Computed values

According to r2SCAN with HSE06's shift, amorphous Ge0.39Se0.33S0.28 (remark: a learned potential made the glass; this method failed a lab check: Tauc gap, between like materials) has a calculated Tauc gap of 1.622 eV.
At the r2SCAN with HSE06's shift level, amorphous Si0.52B0.36Sr0.12Ox (remark: a learned potential made the glass) shows a calculated Tauc gap of 7.096 eV and a refractive index at 633 nm of 1.514.
According to r2SCAN with HSE06's shift, amorphous silicon boron zirconium oxynitride (Si0.66B0.25Zr0.09O1.434N0.294) (remark: a learned potential made the glass) has a calculated Tauc gap of 4.650 eV and a refractive index at 633 nm of 1.613.
According to r2SCAN with HSE06's shift, amorphous zirconium hafnium oxynitride (Zr0.57Hf0.43O1.106N0.596) (remark: a learned potential made the glass) has a calculated Tauc gap of 3.396 eV and a refractive index at 633 nm of 2.441.
At the r2SCAN with HSE06's shift level, amorphous zirconium aluminum hafnium oxynitride (Zr0.59Al0.24Hf0.17O1.487N0.262) (remark: a learned potential made the glass) shows a calculated Tauc gap of 4.049 eV and a refractive index at 633 nm of 2.194.
According to r2SCAN with HSE06's shift, amorphous silicon aluminum boron oxynitride (Si0.82Al0.11B0.07O1.637N0.182) (remark: a learned potential made the glass) has a calculated Tauc gap of 6.403 eV and a refractive index at 633 nm of 1.546.
At the r2SCAN with HSE06's shift level, amorphous Ge0.38Se0.34S0.28 (remark: a learned potential made the glass; this method failed a lab check: Tauc gap, between like materials) shows a calculated Tauc gap of 1.676 eV.
At the r2SCAN with HSE06's shift level, amorphous Al0.51Si0.21Li0.16Zn0.12Ox (remark: a learned potential made the glass) shows a calculated Tauc gap of 4.982 eV and a refractive index at 633 nm of 1.628.
According to r2SCAN with HSE06's shift, amorphous Ta0.66Ge0.23Ti0.11Ox (remark: a learned potential made the glass) has a calculated Tauc gap of 4.596 eV and a refractive index at 633 nm of 2.059.
At the r2SCAN with HSE06's shift level, amorphous Se0.83Si0.1Ge0.07 (remark: a learned potential made the glass; this method failed a lab check: Tauc gap, between like materials) shows a calculated Tauc gap of 1.726 eV.
At the r2SCAN with HSE06's shift level, amorphous Si78Al22 oxynitride with 70% N (remark: a learned potential made the glass) shows a calculated Tauc gap of 4.751 eV and a refractive index at 633 nm of 1.891.
According to r2SCAN with HSE06's shift, amorphous Se0.41Ge0.35As0.24 (remark: a learned potential made the glass; this method failed a lab check: Tauc gap, between like materials) has a calculated Tauc gap of 1.145 eV.
At the r2SCAN with HSE06's shift level, amorphous Se0.37Ge0.3Te0.18Sb0.15 (remark: a learned potential made the glass; this method failed a lab check: Tauc gap, between like materials) shows a calculated Tauc gap of 0.904 eV.
At the r2SCAN with HSE06's shift level, amorphous zirconium hafnium titanium oxide (Hf/(Zr+Hf+Ti) = 0.09, Ti/(Zr+Hf+Ti) = 0.08) (remark: a learned potential made the glass) shows a calculated Tauc gap of 4.554 eV and a refractive index at 633 nm of 2.187.
According to r2SCAN with HSE06's shift, amorphous hafnium lanthanum oxynitride (Hf0.6La0.4O1.47N0.22) (remark: a learned potential made the glass) has a calculated Tauc gap of 4.211 eV and a refractive index at 633 nm of 2.167.
At the r2SCAN with HSE06's shift level, amorphous zirconium hafnium oxide (Zr0.56Hf0.44O2) (remark: a learned potential made the glass) shows a calculated Tauc gap of 5.103 eV and a refractive index at 633 nm of 2.161.